r²SCAN molecular dynamics predicts that one impact of a neutral 6.8 eV Xe atom on clean (111)-oriented platinum surface (30° off normal, 0 K slab, initial line of flight 1.38 and 1.69 Å from two Pt atoms of the top layer, depth z positive into the slab from the outermost host atom) (remark: one trajectory, not a mean) has a projectile kinetic energy at 1.3 fs of 6.86 eV, a projectile kinetic energy at 24 fs of 6.90 eV, a projectile kinetic energy at 44.4 fs of 6.90 eV, a projectile kinetic energy at 65 fs of 6.59 eV, a projectile kinetic energy at 86.4 fs of 5.42 eV and a projectile kinetic energy at 112.7 fs of 1.98 eV.

r²SCAN molecular dynamics predicts that one impact of a neutral 15 eV He atom on clean (100)-oriented tungsten surface (incident along the normal, on a line that passes 0.19 Å from W 1.5 Å below the top and 0.21 Å from W 4.7 Å below the top, slab at 0 K, depths below the host's highest atom, negative above it) (remark: one trajectory, not a mean) has a projectile kinetic energy at 14.7 fs of 0.98 eV, a projectile kinetic energy at 18.3 fs of 10.31 eV, a projectile kinetic energy at 23.8 fs of 13.02 eV, a projectile kinetic energy at 26.4 fs of 13.56 eV, a projectile kinetic energy at 28.9 fs of 13.77 eV and a projectile kinetic energy at 33.9 fs of 13.91 eV.

r²SCAN molecular dynamics gives one impact of a neutral 15 eV Ar atom on Si(100)-2×1 fully covered by Br-Si-Si-Br dimers (incident along the normal, aimed at a point 0.1 Å from the middle of the widest gap between the top atoms, on a line that passes 1.90 Å from Si 1.2 Å below the top and 0.15 Å from Si 2.5 Å below the top, slab at 0 K, depths below the host's highest atom, negative above it) (remark: the total energy wasn't well conserved; one trajectory, not a mean) a projectile kinetic energy at 661.5 fs of 0.30 eV.